Task: estimate the SevenNet-0 (machine-learned potential) result for intermetallic Fe2Co3Ni3 (P4mm).
Answer: elastic constant C44 72.70 GPa

Task: estimate the SevenNet-0 (machine-learned potential) result for the platinum nickel silicide Pt3Ni5Si4 (P3m1).
Answer: elastic constant C44 34.18 GPa and Poisson's ratio (Voigt–Reuss–Hill average) 0.432

Q: What does EAM (force field) give for intermetallic CoNiCu2 (I-4m2)?
A: The elastic constant C44 is 102.9 GPa, the Poisson's ratio (Voigt–Reuss–Hill average) is 0.298, the isotropic aggregate VP is 5.145 km/s, the polycrystalline transverse sound velocity is 2.760 km/s and the ΘD (elastic) is 408.0 K.

Q: What does MACE-MPA-0 (machine-learned potential) give for the lithium zirconium molybdenum oxide Li2ZrMoO6 (R-3)?
A: The elastic constant C44 is 85.08 GPa, the Poisson's ratio (Voigt–Reuss–Hill average) is 0.250, the isotropic aggregate VP is 7.251 km/s, the polycrystalline transverse sound velocity is 4.186 km/s and the ΘD (elastic) is 615.6 K.

Q: What does PET-OMat-S (machine-learned potential) give for RuNiAl2 (P4/mmm)?
A: The elastic constant C44 is 104.7 GPa.

Q: What does SevenNet-0 (machine-learned potential) give for intermetallic Hf4ZrAl3 (P-6m2)?
A: The elastic constant C44 is 34.21 GPa, the highest Γ-point phonon frequency of the simulation cell is 248.1 cm^-1, the mixing energy relative to HfZr and HfAl in the P-6m2 structure is -47.99 meV/atom, the Poisson's ratio (Voigt–Reuss–Hill average) is 0.398, the isotropic aggregate VP is 3.956 km/s and the polycrystalline transverse sound velocity is 1.627 km/s.

Task: estimate the SevenNet-l3i5 (machine-learned potential) result for PZT 50/50 (P4/mmm).
Answer: elastic constant C44 69.07 GPa and highest Γ-point phonon frequency of the simulation cell 764.0 cm^-1

Task: estimate the PET-OMat-S (machine-learned potential) result for the magnesium mercury zinc telluride Mg2HgZn2Te5 (R3m).
Answer: elastic constant C44 12.76 GPa

Task: estimate the PBE result for GaAlAsSb (R3m) (remark: doubtful).
Answer: elastic constant C44 28.42 GPa, Poisson's ratio (Voigt–Reuss–Hill average) 0.258, Vickers hardness predicted by an empirical model 4.565 GPa, isotropic aggregate VP 4.533 km/s, polycrystalline transverse sound velocity 2.590 km/s and ΘD (elastic) 285.5 K

Q: What does PBEsol give for CdHgZnTe3 (P3m1)?
A: The elastic constant C44 is 14.46 GPa, the Poisson's ratio (Voigt–Reuss–Hill average) is 0.336, the isotropic aggregate VP is 3.166 km/s, the polycrystalline transverse sound velocity is 1.573 km/s and the ΘD (elastic) is 165.5 K.

Task: estimate the MACE-MPA-0 (machine-learned potential) result for In3Ga2P3As2 (R3m).
Answer: elastic constant C44 24.48 GPa

Q: What does MACE-MPA-0 (machine-learned potential) give for intermetallic MnFe2 (P-3m1)?
A: The elastic constant C44 is 71.43 GPa, the Poisson's ratio (Voigt–Reuss–Hill average) is 0.208, the isotropic aggregate VP is 5.253 km/s, the polycrystalline transverse sound velocity is 3.191 km/s and the ΘD (elastic) is 468.3 K.